{"compound": "amorphous indium gallium oxide with an atomic In:Ga ratio of 1:2", "system": "O atom (neighbours Ga at 1.82 Å (which has 4 O), In at 2.21 Å (7 O), In at 2.22 Å (5 O); 2.97 Å from the defect) at an O vacancy (charge 0; the missing O was bonded to 1 In and 2 Ga; nearest metals In at 1.7 Å, Ga at 1.8 Å, Ga at 2.8 Å, Ga at 3.1 Å and In at 3.3 Å), 1 eV line broadening, absolute energy scale set by the measured peak of ZnO", "method": "r²SCAN with a full core hole", "remark": "such values missed their lab check; a learned potential made the glass; includes a lasting rearrangement of the glass", "O K-edge absorption onset at a cross section of 0.25 Mb [eV]": 531.69, "normalized first moment of the O K-edge XAS spectrum over 528–548 eV [eV]": 538.42, "O K-edge NEXAFS peak position (1st of 6) [eV]": 533.3, "O K-edge NEXAFS peak energy (2nd peak out of 6) [eV]": 535.1, "energy of the 3rd of 6 peaks in the O K-edge XAS spectrum [eV]": 537.0, "O K-edge XAS peak position (4th of 6 peaks) [eV]": 539.5}